At the r2SCAN level, Sc3RuAg2 (P4/mmm) shows a CIE 1976 lightness of 73, an a* (CIELAB colour) of 3, a CIELAB b* (+ yellow, − blue) of 7 and a CIE 1976 a,b chroma of 8.
At the r2SCAN level, Y3Ni7Pd2 (R-3m) shows a palladium site moment of 0.04 μB.
According to HSE06, Ca(BF4)2 (C2/m) has a computed lowest direct bandgap of 10.35 eV and a computed energy gap including spin-orbit interaction of 10.32 eV.
According to r2SCAN, AlCuNi$_{2}$ (Cmmm) has a σ$_{abs}$/V for a small spherical nanoparticle in water at λ = 400–700 nm of 21 μm²/μm³ and a σ$_{abs}$/V for a small spherical nanoparticle in water at λ = 700–1350 nm of 4.6 μm²/μm³.
According to r2SCAN, TiAl$_{2}$Sr$_{3}$O$_{9}$ (P-3m1) has an unscreened free-electron (Drude) plasma energy of 2.11 eV, a lowest unscreened intraband plasma energy over electric-field directions of 1.85 eV, a lowest plasmon energy of 1.46 eV, a width of the transparent region above the plasmon frequency of 2.48 eV, an opaque-surface solar absorptance α$_{sol}$ of 69 % and a T$_{vis}$ of a 10 nm film of 93 %.
According to r2SCAN+rVV10 shifted to the HSE06 gap, PuLi$_{2}$Br$_{6}$ (P-31c) has a computed absorption threshold measured from the band-gap energy of 0.13 eV, a direct optical absorption onset E$_{onset}$ at 10 μm⁻¹ of 3.09 eV, a linear absorption coefficient (direct transitions, 589 nm) of 0.00 per μm and an ideal PCE at 0.5 μm absorber thickness (direct transitions only) of 13.6 %.
At the r2SCAN+U level, NaFeW2O8 (P2/c) shows an electron effective mass m$_{e}$* along the b direction of 30 m_e and a m$_{e}$* along c of 35 m_e.
At the r2SCAN+rVV10 level, ordered RbI$_{0.8}$Br$_{0.2}$ (Immm) shows an electron effective mass m$_{e}$* along the b direction of 0.35 m_e, a m$_{e}$* along c of 0.35 m_e and an electron effective mass along [100] of 0.36 m_e.
According to r2SCAN, Fr2NaCdF6 (Fm-3m) has a mean Fr Bader volume of 35.1 Å^3, a mean Na Bader volume of 8.6 Å^3, a mean Cd Bader volume of 12.7 Å^3 and a mean F Bader volume of 15.5 Å^3.
According to r2SCAN+rVV10, C$_{4}$H$_{6}$N$_{11}$NaO$_{2}$ (C2/c) (remark: elastically unstable) has a second-order elastic constant C$_{46}$ of -5.8 GPa.
At the r2SCAN level, ScPdSr$_{2}$O$_{6}$ (P2$_{1}$/c) shows a net magnetic moment μ of 0.10 μB per atom.
According to r2SCAN+rVV10, Sn$_{3}$SrCs$_{4}$Se$_{9}$ (R3) has a second-order elastic constant C$_{11}$ of 32.4 GPa, a second-order elastic constant C$_{12}$ of 11.4 GPa, a second-order elastic constant C$_{13}$ of 13.5 GPa, a second-order elastic constant C$_{33}$ of 42.8 GPa, a second-order elastic constant C$_{44}$ of 11.0 GPa and a second-order elastic constant C$_{14}$ of -1.1 GPa.